DFT results

At the r2SCAN + spin-orbit coupling level, orthorhombic SrIrIn4 [Pmma, No. 51] (r2SCAN-optimized geometry with lattice parameters b < c < a) shows a ballistic conductance per area (across the (111) plane) of 0.271 ×10¹⁵ S/m². At the B2GP-PLYP-D3(BJ)//ωB97X-D3(BJ) level, the gas-phase ion-pair formation e⁻ + ZnH(SMe) → ZnH⁺ + SMe⁻ + e⁻ (remark: not checked against measurements) shows a thermochemical threshold energy at 0 K of 9.47 eV. According to HSE06 (partly with r2SCAN force constants) + T-matrix and Boltzmann transport, the Zn_Ge defect in zincblende GeSi (modeled as ordered, q = -2 defects at 1E20/cm³, no phonon scattering by electrons or holes) (remark: the same calculation in r2SCAN missed its lab check on dopants that give free carriers; the real, disordered material conducts heat much less well) has a mean phonon-defect scattering rate from the mass change alone (0.5 THz) of 9.4e-05 ns⁻¹, a mean phonon-defect scattering rate from the mass change alone (1 THz) of 0.0016 ns⁻¹, a mean phonon-defect scattering rate from the mass change alone (1.5 THz) of 0.0094 ns⁻¹, a mean phonon-defect scattering rate from the mass change alone (2 THz) of 0.040 ns⁻¹, a mean phonon-defect scattering rate from the mass change alone (3 THz) of 0.59 ns⁻¹ and a mean phonon-defect scattering rate from the mass change alone (4 THz) of 1.1 ns⁻¹. According to B2GP-PLYP-D3(BJ)//ωB97X-D3(BJ), gaseous ZrI (name: zirconium monoiodide) (remark: a ground state's spin is unsure) has a vertical ionization energy of 6.39 eV. At the r2SCAN+rVV10 level, a Hf atom (bonded to 4 I, and to 2 N of the surface) of intact adsorbed HfI4 on a-Si3N4 with 4.3 NH2/nm² and 4.3 NH/nm² (θ = 0.86 nm⁻²) (remark: one small patch, and a learned potential made the glass; the surface is metastable, as it has a lower form; at best metastable, as a reacted form is lower) shows a shortest bond length Hf-I of 2.74 Å, a longest bond length Hf-I of 2.87 Å, a shortest bond length Hf-N (to the surface) of 2.33 Å, a longest bond length Hf-N (to the surface) of 2.34 Å and a height above the adsorbate-free surface's top heavy atom of 0.9 Å. According to PBE0-D3(BJ)//ωB97X-D3(BJ), the gas-phase dissociative electron attachment e⁻ + SiMe(CF3) → SiMe⁻ + CF3 (remark: not checked against measurements) has a thermochemical threshold energy at 0 K of 2.04 eV. At the DFT-r2SCAN level, the Ag_Si defect in Si (net charge +1 e) (remark: rough, as its electronic state depends on the k-points) shows a distance from Ag to Si (the nearest Si) of 2.41 Å, a distance from Ag to Si (the 2nd to 3rd nearest Si) of 2.46 Å and a distance from Ag to Si (the 4th nearest Si) of 2.50 Å. According to HSE06 on r2SCAN geometries, an O atom (bonded to 1 In, 1 Ga and 1 Zn at 1.80 to 2.11 Å) in low-density a-InGaZnO4 (ρ = 5.24 g/cm³) (quenched structure 4, no defects) (remark: such values missed their lab check; a learned potential made the glass) has a quadrupole coupling C_Q of ¹⁷O of 4.94 MHz. According to B2GP-PLYP-D3(BJ)//ωB97X-D3(BJ), gaseous HfF4(thf) (name: tetrafluoro(tetrahydrofuran)hafnium) (remark: not checked against measurements; the ion is at best metastable) has an anion vertical detachment energy of 1.71 eV. At the ωB97M-V/SMD//B3LYP-D4 with no outer waters and a literature proton hydration energy level, the complexation equilibrium [MoOCl(OH)2(H2O)2] + H⁺ + Cl⁻ ⇌ [MoOCl2(OH)(H2O)2] + H2O in aqueous medium (remark: not checked against measurements, and ωB97M-V/SMD's mean absolute error on binding constants is 8.1 log units) shows a log10 of the equilibrium constant at 25 °C of 4.7 and a standard Gibbs energy of reaction at 25 °C of -26.7 kJ/mol. According to HSE06 on r2SCAN+rVV10 geometries, an unsupported 2-cation-layer (111) slab cleaved from ferroelectric o-ZrO2 (Pca21) (polar axis ∥ c, 1×2 cell (92 Å²), 1 O²⁻ per cell adsorbed on the (+) face and as many removed from the (−) face, signs from as-cut P) (remark: not checked against measurements) has an energy of the crystal that it was cut from relative to the bulk monoclinic (P21/c) phase of 62.7 meV per cation. At the rev-vdW-DF2//r2SCAN+rVV10 level, the etch reaction MnCl2(s) + CO(g) → MnCl2(CO)(g) of MnCl2 in its bulk form [R-3m] (remark: only r2SCAN+rVV10 has a lab check's verdict) shows an overall reaction energy per atom removed of 1.53 eV. According to r2SCAN on r2SCAN+rVV10 geometries, the reaction Si-H + H2S → Si-SH + H2 of one molecule with one Si-H bond in non-crystalline SiCN hydrogenated to 39 at.% H (cell formula Si36N22C28H54) (at one 1.49 Å Si–H bond selected for a low transition-state energy, attacked Si coordinated by 1 H, 2 N and 1 C, leaving H by 1 Si) (remark: barely checked against measurements; the glass is a bond-switching model; other bonds change too; probably about 0.2 eV too low, to judge by coupled cluster on molecules) has a transition-state energy (relative to the free gas and the empty glass) of 1.69 eV and an activation barrier (from the molecule's lowest state beside the bond) of 1.90 eV. According to DFT-HSE06, polar orthorhombic (Pca21) ZrO2 with Y on 9.38% of the cation sites and V on 9.38% of the cation sites (stress-free, one quasi-random Zr26Y3V3O64 cell) (remark: not checked against measurements; the polar phase is strongly distorted) has a mean optical permittivity of 4.70. According to harmonic transition-state theory on rev-vdW-DF2, the reaction Ru(dmbd)(CO)* → Ru(dmbd)* + CO* on Ru(0001) (dmbd: 2,3-dimethylbutadiene) (remark: this method missed its lab check on barriers) has a log10 of the forward rate constant in s⁻¹ (200 °C) of 9.4, a log10 of the forward rate constant in s⁻¹ (300 °C) of 10.1, a log10 of the forward rate constant in s⁻¹ (400 °C) of 10.6 and a log10 of the backward rate constant in s⁻¹ (300 °C, per site at unit coverages) of 9.1. At the B2GP-PLYP-D3(BJ)//ωB97X-D3(BJ) level, the gas-phase dissociative electron attachment e⁻ + Ta(NtBu)(OH)3 → Ta(NtBu)(OH)2⁻ + OH (remark: not checked against measurements) shows a thermochemical threshold energy at 0 K of 4.57 eV. At the DLPNO-CCSD(T)/CBS//B3LYP-D4 plus ωB97M-V/SMD solvation level, the splitting of the silicon model compound Si(OH)2F-SiH3 at the Si-Si bond by the F⁻ anion in water (microsolvated by 3 extra waters, 1 mol/L etchant, associative route) (remark: this method missed its lab check) shows a Gibbs energy barrier at 25 °C (largest rise from the reactants or any minimum reached first) of 55.1 kJ/mol and a log10 of the Eyring rate per bond in s⁻¹ (25 °C, 1 mol/L of etchant) of 3.1. At the ωB97M-V//r2SCAN+rVV10 level, RuCp2 adsorbed on bare GaN(10-10) (adsorbed as the whole molecule, 1.01 per square nanometre) (remark: not checked against measurements; partly dissociated, with a bond stretched by over 18%) shows an adsorption energy (negative if bound) of -1.63 eV. According to ωB97M-V//ωB97X-D3(BJ), the gas-phase ion-pair formation e⁻ + GaCp → Ga⁺ + Cp⁻ + e⁻ (remark: not checked against measurements) has a thermochemical threshold energy at 0 K of 7.74 eV. At the r2SCAN ΔSCF on r2SCAN+rVV10 geometries level, a C atom (bonded to 3 H and Al) of intact adsorbed AlMeCl2 on clean RuAl(110) (θ = 1.00 nm⁻²) (remark: its lab check passed, but had no case like this; at best metastable, as a reacted form is lower) shows a core-level C 1s binding energy (from the Fermi level, calibrated to one measured line) of 282.96 eV. At the harmonic transition-state theory on optB88-vdW//rev-vdW-DF2 level, CH3CH(CH3)N(a) → CH3C(CH3)N(a) + H(a) on NiAl(110)-Al/Ni (remark: the same calculation in rev-vdW-DF2 missed its lab check on barriers) shows a log10 of the forward rate constant in s⁻¹ (200 °C) of 4.5, a log10 of the forward rate constant in s⁻¹ (300 °C) of 6.0, a log10 of the forward rate constant in s⁻¹ (400 °C) of 7.0 and a log10 of the backward rate constant in s⁻¹ (300 °C, per site at unit coverages) of 7.7. According to HSE06 (partly with r2SCAN force constants) + T-matrix and Boltzmann transport, the Na_Ga defect in monoclinic Ga2O3 (octahedral Ga site, -2 charge state, free-carrier scattering neglected, defect concentration 1×10²⁰ cm⁻³) (remark: the same calculation in r2SCAN missed its lab check on dopants that give free carriers; the defect's scattering is probably a little low; the longest shear waves are probably too slow) has a mean phonon-defect scattering rate from the force-constant change alone (1 THz) of 0.26 ns⁻¹. At the scalar-relativistic r2SCAN level, the isolated neutral Na–Ba diatomic system (zero of energy at infinitely separated atoms, lowest electronic state obtained) (remark: not checked against measurements) shows an interaction energy (1.8 Å apart) of 8.170 eV, an interaction energy (2 Å apart) of 4.455 eV, an interaction energy (2.2 Å apart) of 2.517 eV, an interaction energy (2.4 Å apart) of 1.444 eV, an interaction energy (2.6 Å apart) of 0.803 eV and an interaction energy (2.8 Å apart) of 0.400 eV. At the DFT-PBEsol level, Ar_i diffusion in monoclinic HfZrO4 [Pc, No. 7] (an ordered alloy, path: the lowest for long-range travel along one line, charge 0) (remark: depends on the cell's size; a rival form or path lies close; not checked against measurements) shows a lowest principal value of the saddle's elastic dipole less the ground state's orientation average (positive if it expands the crystal) of -13.3 eV, a middle principal value of the saddle's elastic dipole less the ground state's orientation average (positive if it expands the crystal) of 2.5 eV and a highest principal value of the saddle's elastic dipole less the ground state's orientation average (positive if it expands the crystal) of 6.7 eV. According to r2SCAN+rVV10, AlN (wurtzite), In content 33.3% of cation sites ((0001) thin film under +1% biaxial strain, one quasirandom Al32In16N48 supercell, monodomain state) (remark: not checked against measurements) has an elastic constant C11 of 313 GPa, an elastic constant C12 of 118 GPa, an elastic constant C13 of 102 GPa, an elastic constant C33 of 310 GPa and an elastic constant C44 of 92 GPa. At the scalar-relativistic LDA level, the isolated neutral Ni–Te diatomic system (head-on impact, CM-frame energies, lowest electronic state obtained) (remark: not checked against measurements) shows a distance of closest approach (at 1000 eV) of 0.624 Å and a distance of closest approach (at 3000 eV) of 0.4507 Å. At the DFT-r2SCAN level, interfacial Mn in the Ru(0001)/β-Si3N4(0001) coincidence-lattice supercell (solute replacing the most open Ru atom, one per 1.58 nm², 25:3 surface-cell coincidence, 30° rotation, strain on Si3N4 2.6% and 2.6%) (remark: not checked against measurements; an idealized interface, with no sites tried inside the Si3N4) shows a segregation energy from a substitutional site in bulk Ru (negative if bound) of -0.75 eV. According to DFT-r2SCAN, an O atom (neighbours Ga at 1.85 Å (which has 4 O), Ga at 1.99 Å (5 O), In at 2.15 Å (6 O); 2.32 Å from the defect) at interstitial H (charge -1; as H on metal; nearest metals Ga at 1.6 Å, Ga at 2.0 Å, Ga at 2.4 Å, In at 3.1 Å and Ga at 3.2 Å) in amorphous In-Ga oxide (In:Ga = 1:5) (remark: such values missed their lab check; a learned potential made the glass; usually not the lowest form at this charge) has a quadrupole coupling C_Q of ¹⁷O of 5.76 MHz and a field-gradient asymmetry η of 0.84. At the RPBE level, an isolated Cu adatom at the A-type step (square microfacet) of Co(0001) shows an energy at the step's foot relative to the terrace of -0.511 eV. According to LAK, Pt5TlP [P4/mmm] (r2SCAN structure) has a mean Fermi velocity of 6.90 ×10⁵ m/s. According to LAK + Landauer transport, the Σ25 (430)[001] symmetric tilt grain boundary in bcc Nb (remark: the same calculation in r2SCAN missed its lab check) has a specific resistance of 0.487 fΩ m², a mean electron reflection probability of 47.4 % and a Landauer conductance per area of 0.9740 ×10¹⁵ S/m². According to transition-state theory on r2SCAN-D4//PBE0-D3(BJ) with Lindemann falloff, the gas-phase reaction SiH3OCH(CH3)2 → CH3C(CH3)O + SiH4 (remark: the same calculation in ωB97M-V missed its lab check on main-group rates) has a log10 of the rate constant in s⁻¹ (300 °C, in 100 Pa of N2) of -11.6.